Computed values

Compound & Space group & System & Functional & Remark & Result \\
\hline
Al(CH$_{3}$CH(CH$_{2}$)CH$_{3}$)(EtCp)(ads) → Al(CH$_{3}$CH(CH$_{2}$)CH$_{3}$)(ads) + EtCp(ads) on IrAl(110) (mixed Al/Ir termination) & - & - & harmonic transition-state theory on RPBE//rev-vdW-DF2 & an adsorbate's ring lies on the surface, and has nearly left its metal & log10 of the forward rate constant in s⁻¹ at 200 °C 12.0; log10 of the forward rate constant in s⁻¹ at 300 °C 12.3; log10 of the forward rate constant in s⁻¹ at 400 °C 12.5 \\
bare wurtzite ZnO(10-10) & - & reaction InMe2* → InMe* + Me* (further dissociation; following InMe3 → InMe2* + Me*; the grafted In is bonded to two O of the surface), 1.34 nm² cell & r2SCAN+rVV10 & - & length of the newly formed C-Zn bond in the product 1.97 Å \\
Sn/V(110), single adatom at a close-packed step & - & - & RPBE & - & E(step foot) − E(terrace) -0.696 eV \\
Si-terminated Mo$_{3}$Si(110) with subsurface interstitial P & - & 1.5 phosphorus atoms per nm², in the most stable of the sites lying up to 2.15 Å under the surface & rev-vdW-DF2 & a host atom moved far off its site; metastable, as a structure with a displaced host atom lies lower & P local vibrational mode (LVM) frequency, lowest of three, host frozen 218 cm-1; P vib. freq. (fixed host, 2nd highest of 3 modes) 246 cm-1; ν$_{max}$(P) (highest of 3 modes, fixed host) 490 cm-1 \\
amorphous In-Ga-Zn-O (In:Ga:Zn = 3:2:1) & - & In atom (bonded to 5 O and 1 H; to 5 O without the defect; 2.02 Å from the defect) at an O vacancy with one H 2.4 Å away (charge -1; as H on metal; the missing O was bonded to 1 In, 1 Ga and 2 Zn; the metals nearest to the vacant site are In at 1.7 Å, In at 1.9 Å, Ga at 2.5 Å, In at 2.5 Å and In at 3.4 Å) & LAK on r2SCAN geometries & such values missed their lab check, which had only other elements; a learned potential made the glass; it may ionize in a larger cell; metals trap two of the electrons, and in HSE06 such forms are almost never as stable as charge +1; the sign means little, as η is near 1 & ¹¹⁵In NMR quadrupolar coupling parameter C_Q 216 MHz \\
gaseous Rh(dmae) & - & name: (2-dimethylaminoethoxo)rhodium & G0W0@ωB97X-D3(BJ)//ωB97X-D3(BJ) & not checked against measurements; a ground state's spin is unsure; spin-contaminated & vertical ionization energy from occupied level 13 (counted from the HOMO, degenerate levels as one) 15.0 eV; vertical ionization energy from occupied level 14 (counted from the HOMO, degenerate levels as one) 16.1 eV; vertical ionization energy from occupied level 15 (counted from the HOMO, degenerate levels as one) 16.8 eV; vertical ionization energy from occupied level 16 (counted from the HOMO, degenerate levels as one) 19.2 eV; vertical ionization energy from occupied level 17 (counted from the HOMO, degenerate levels as one) 21.0 eV; vertical ionization energy from occupied level 18 (counted from the HOMO, degenerate levels as one) 23.5 eV \\
aqueous deprotonation reaction [Ru(C$_{2}$H$_{4}$NO$_{2}$)(H$_{2}$O)$_{4}$]⁺ → [Ru(C$_{2}$H$_{4}$NO$_{2}$)(OH)(H$_{2}$O)$_{3}$] + H⁺ & - & ligand, in any protonation state: glycinate & ωB97M-V/SMD//B3LYP-D4 with 12 explicit outer waters plus a DLPNO-CCSD(T) correction found without them & the same calculation in ωB97M-V/SMD missed its lab check; the method's mean absolute error on like measurements is 1.9 log units & −log₁₀ K$_{a}$ (T = 25 °C) 10.3 \\
a parallel bilayer of MgCl2 on ZrS2 sliding from AbC AbC to AbC BcA stacking & - & sites lettered from the bottom, anions in capitals, strained to a common lattice & LDA & not checked against measurements & in-plane lattice parameter a 3.590 Å; change in the electrostatic potential discontinuity, top-side minus bottom-side vacuum -64.7 mV; reversible 2D polarisation P$_{⊥}$ (half the absolute change in perpendicular dipole moment per unit area) 0.287 pC/m; sliding barrier out of AbC AbC stacking 17.25 meV per unit cell; areal energy barrier to sliding, leaving the AbC AbC stacking configuration 1.545 meV Å⁻²; sliding barrier out of AbC BcA stacking 4.52 meV per unit cell \\
α-cristobalite SiO2(101) with 4.9 single silanols per nm² & - & reaction O-Mn(EtCp)* + NH3 → O-Mn(NH2)* + EtCpH (co-reactant's ligand exchange; following O-H* + Mn(EtCp)2 → O-Mn(EtCp)* + EtCpH; the grafted Mn is bonded to one O and one OH of the surface), 1.63 nm² cell & r2SCAN+rVV10 & - & Bader partial charge of the reacting manganese atom at the transition state 1.46 e; Bader partial charge of the reacting nitrogen atom at the transition state -1.26 e; Bader partial charge of the reacting hydrogen atom at the transition state 0.32 e \\
bare CoSi2(111), ending in a Si-Co-Si trilayer & - & ordered monolayer of the phosphonic acid C6H7O3P (R-PO(OH)2 → RPO3H* + ½ H2, R = phenyl), 4.1 × 10¹⁴ molecules/cm², 2 per cell & BEEF-vdW on rev-vdW-DF2 geometries & not checked against measurements; a proton has passed between the heads, so the equation gives their average form; includes a rearrangement of the surface & energy change per molecule on reaction of the gas with the uncoated surface (negative if energy is released) -1.92 eV \\
bare Cu2O(111) & - & reaction AlMe3 → AlMe2* + Me* (dissociative adsorption), A$_{cell}$ = 1.24 nm² & r2SCAN+rVV10 & the reference surface relaxed to a lower form; the saddle covers only part of the step & Δμ$_{z}$ per cell at the TS relative to the surface before reaction (z along the outward normal) 0.34 e Å \\
LiF & Fm$\bar{3}$m, No. 225 & (001)[110] shear loading, all other σ$_{ij}$ = 0 & GGA-PBEsol & - & shear component of the Cauchy stress at an imposed shear strain of 1.4% 0.87 GPa; shear component of the Cauchy stress at an imposed shear strain of 3.5% 2.15 GPa; shear component of the Cauchy stress at an imposed shear strain of 7% 4.20 GPa; shear component of the Cauchy stress at an imposed shear strain of 10.5% 6.06 GPa; shear component of the Cauchy stress at an imposed shear strain of 14% 7.62 GPa; shear component of the Cauchy stress at an imposed shear strain of 17.5% 8.77 GPa \\
Ta$_{2}$C & P$\bar{3}$m1, No. 164 & Ti hopping between interstitial positions & HSE06 on r2SCAN geometries & not checked against measurements; a lower, disordered structure isn't counted; a hybrid on so coarse a k-mesh is unreliable in a metal & migration energy in the (001) plane 2.46 eV \\
Ti segregated at the fcc Al Σ5 (210)[001] symmetric tilt GB & - & solute in place of Al, solute density per area 5.61 nm⁻² & r2SCAN + Landauer transport & this method missed its lab check on pure metals' clean boundaries; the solute changed the boundary's structure; may not be converged & change in specific resistance relative to the clean grain boundary 0.56 fΩ m²; resistance–area product (RA) 0.996 fΩ m²; average reflection probability R 58.5 %; Landauer conductance per unit area 0.5873 ×10¹⁵ S/m² \\
GaN & - & substitutional B on the Ga site neighboring substitutional In on the Ga site (BGa–InGa), charge +1, C1 symmetry, local vibrational mode: the highest of 9 & r²SCAN & - & ν$_{harm}$ 972 cm-1; harmonic LVM frequency for ¹⁰B instead of ¹¹B at the defect B site 1004 cm-1; harmonic vibrational frequency with one ¹⁴N atom 1.51 Å from the defect's B replaced by ¹⁵N 966 cm-1 \\
diamond (C) & - & substitutional vanadium atom, q = -1, S = 1, ~T$_{d}$ & DD-PBE0 on HSE06 geometries & - & spin population summed over all C atoms 0.35 electrons; spin population summed over all V atoms 1.65 electrons \\
InGaZnO$_{4}$ (amorphous, low density, 5.53 g/cm³) & - & O atom (bonded to 2 Ga and 1 Zn; 2.40 Å from the defect) at an O vacancy with one H 2.7 Å away (charge -1; as H on metal; the missing O was bonded to 1 Ga and 2 Zn; the metals nearest to the vacant site are Ga at 1.4 Å, Zn at 1.8 Å, Ga at 2.9 Å, Zn at 3.4 Å and Ga at 3.7 Å) & r²SCAN & not checked against measurements; a learned potential made the glass; metals trap two of the electrons, and in HSE06 such forms are almost never as stable as charge +1; without the cell's charged background, about 0.2 eV higher per unit of positive charge; with the core hole its sign may differ & O 1s binding energy shift in the initial-state approximation, relative to the O mean in the pristine film -0.46 eV; ΔE$_{B}$(O 1s, initial state) with respect to the same site in the defect-free cell -0.45 eV \\
ZrSiO$_{4}$ in non-crystalline form & - & reaction Si-O + H2 → Si-H + H-O of one molecule with one Si-O bond, at a representative 1.65 Å Si–O bond, with the attacked Si coordinated by 4 O, and the leaving O by 1 Si and 2 Zr at 98° and 139° to that bond & r2SCAN+rVV10 & a learned potential made the glass; the attacked bond doesn't fully break & transition-state ΔZPE with respect to the free molecule and the bare glass 0.12 eV; ZPE(products) − ZPE(free reactant molecule) − ZPE(empty glass) 0.24 eV \\
BeSe & F$\bar{4}$3m, No. 216 & stretched along [111], otherwise unconstrained & GGA-PBEsol & - & tensile stress (true) at 15% extension 14.0 GPa; tensile stress (true) at 16.2% extension 13.6 GPa; tensile stress (true) at 17.5% extension 13.0 GPa \\
hydroxylated alpha-Al$_{2}$O$_{3}$ (0001) carrying 15.3 × 10¹⁴ bridging OH/cm² & - & band of the wag of CH2 bonded to C and Ru (mixed with the bend of OH bonded to two Al; 2 modes per cell) at the reacting site after the step Ru(dmbd)(CO)3 → Ru(dmbd)(CO)2* + CO (dmbd = 2,3-dimethylbutadiene), 1.4 nm² per periodic cell & r2SCAN+rVV10 & such values missed their lab check in r2SCAN+rVV10; the product may have lower forms & position of the band's lowest-lying mode in the harmonic approximation 939 cm-1; highest harmonic frequency in the band 966 cm-1 \\
amorphous oxide of In and Ga in the atomic ratio 1:2 & - & O atom (bonded to 2 In and 1 Ga; 2.99 Å from the defect) at an O vacancy with one H 4.3 Å away (charge +1; as H on metal; the missing O was bonded to 1 In and 2 Ga; the metals nearest to the vacant site are Ga at 1.9 Å, In at 2.0 Å, Ga at 2.3 Å, In at 2.9 Å and Ga at 3.5 Å) & HSE06 on r2SCAN geometries & such values missed their lab check; a learned potential made the glass & ¹⁷O C_Q 5.26 MHz \\
Ge(110) surface with all other surface sites capped by H & - & reaction In(CH3)3(g) → In(CH3)2* + CH3* (dissociative adsorption) at two bonded surface atoms (bare Ge and bare Ge), in-plane supercell area 1.36 nm² & r2SCAN+rVV10 & not checked against measurements & E$_{ads}$ before reaction (negative = bound) -0.73 eV; energy of the product relative to the separated reactants -2.53 eV \\
reaction MeCpH* → (MeCp)* + H* on Al-terminated D023-ZrAl3(110) & - & MeCpH: 1-methylcyclopentadiene & harmonic transition-state theory on optB88-vdW//rev-vdW-DF2 & the same calculation in rev-vdW-DF2 missed its lab check on barriers & log10 of the forward rate constant in s⁻¹ at 200 °C 5.3; log10 of the forward rate constant in s⁻¹ at 300 °C 6.8; log10 of the forward rate constant in s⁻¹ at 400 °C 7.9; log10 k$_{b}$ (s⁻¹ per site, unit coverages) at 300 °C 2.1; common logarithm of the reaction probability per molecule striking the surface from the gas at 300 °C -1.0 \\
hydroxylated monoclinic HfO2(001), with 7.6 bridging OH per nm² & - & F atom (bonded to Hf of the surface; F-surface Hf 1.97 Å) of reacted NF3 (split into NO (with O from the slab, on O) and 3 × F (on Hf)), coverage 0.95 per nm² & HSE06 ΔSCF on r2SCAN+rVV10 geometries & not checked against measurements; other products may be lower & F 1s binding energy minus that of F bonded to N in gaseous NF$_{3}$ -6.31 eV \\
amorphous In-Ga-Zn-O (In:Ga:Zn = 2:2:1) & - & O atom (of a hydroxyl; neighbours Ga at 1.86 Å (which has 4 O), In at 2.09 Å (6 O); H at 1.034 Å; 1.03 Å from the defect) at interstitial H (charge +1; as a hydroxyl; nearest metals Ga at 2.5 Å, Ga at 2.5 Å, In at 2.6 Å, Ga at 2.7 Å and In at 3.1 Å), 1 eV broadening, energies calibrated against the measured ZnO peak & LAK with a full core hole on r2SCAN geometries & such values missed their lab check; a learned potential made the glass & X-ray absorption onset E$_{onset}$ at the O K edge (0.25 Mb criterion) 533.43 eV; absorption-weighted mean photon energy ⟨E⟩ at the O K edge from 528 to 548 eV 539.79 eV; 1st peak energy in O K-XANES (of 4 peaks) 534.7 eV; photon energy of O K-edge absorption peak 2 of 4 537.4 eV; O K-edge absorption peak energy (3rd of 4 peaks) 540.3 eV; O K-edge XANES peak energy (peak 4 of 4) 543.1 eV \\
HfCp(NMe2)3 adsorbed on bare Mo(110) & - & coverage 0.89 per nm², intact & r2SCAN+rVV10 & partly dissociated, with a bond stretched by over 18% & deformation energy of the surface 0.79 eV; deformation energy of the adsorbate 6.80 eV; interaction term of the adsorption energy, with adsorbate and surface in their deformed geometries -11.50 eV \\
exit-channel complex of the protolysis SiH$_{3}$N(CH$_{3}$)$_{2}$(g) + H$_{2}$O$_{2}$(g) → SiH$_{3}$OOH(g) + HN(CH$_{3}$)$_{2}$(g) & - & S = 0 & PBE0-D3(BJ)//ωB97X-D3(BJ) & not checked against measurements & enthalpy at 298 K with respect to the infinitely separated reactants -71.5 kJ/mol \\
single Mo adatom on clean IrO$_{2}$(110) & - & no reaction with the surface & RPBE & the same calculation in r2SCAN+rVV10 missed its lab check; may include a change of the surface itself; rests on an intact structure that is metastable against reacting with the surface; the thin slab distorts & adsorption energy relative to the isolated gas-phase atom (positive = exothermic) 4.32 eV \\
Sb-segregated Mo(110)/TiN(001) coincidence interface & - & substituting on the most compressed Mo site, one solute atom per 0.84 nm², matched at 12:10 surface cells, rotated by 26.2°, TiN strained by -1.9% and -4.1% & r²SCAN & not checked against measurements; an idealized interface, with no sites tried inside the TiN & E$_{seg}$ vs. substitutional solute in bulk Mo (E$_{seg}$ < 0: segregation favored) -0.22 eV \\
a Si dangling bond (backed by three O) near the interface of SiO2 on Si0.5Ge0.5(001) strained to Si & - & 3.6 Å into the amorphous SiO2 from interface 2, total charge 0, reaction: Si-F + H2O → Si-OH + HF & HSE06 & one path at one site in one model; not checked against measurements & ΔE$_{IS}$ relative to a lone neutral passivated DB and H$_{2}$O gas -0.05 eV; transition-state energy relative to the isolated neutral passivated site and gas-phase H$_{2}$O 1.25 eV \\
ordered In$_{0.5}$Al$_{0.5}$P & P$\bar{4}$m2, No. 115 & substitutional Nb on the In site (NbIn) & HSE06 & - & zero-phonon line (ZPL) for electron capture at q = +1 1.40 eV; Franck–Condon relaxation energy on electron trapping by the +1 charge state 0.16 eV; average phonon energy ⟨ħω⟩ for electron trapping at a defect of charge +1 39 meV; Huang–Rhys factor (lower bound) for electron capture in the +1 charge state 4.1; classical electron capture barrier for charge state +1 2.40 eV; emission peak energy for radiative electron capture in charge state +1 1.24 eV \\
AlSb (space group F-43m) doped with Zn to 1.1×10²¹ cm⁻³ (6.25% substitution of Al) & - & periodic doping, neutral charge state, lattice vectors held at pristine r2SCAN+rVV10 values, SOC off & TASK on r2SCAN geometries & not checked against measurements & root-mean-square matrix element for hole scattering by dopants, multiplied by the cell volume, at wavevector transfer 0.72 Å⁻¹ and 0.22 eV from the band edge 95 eV Å³ \\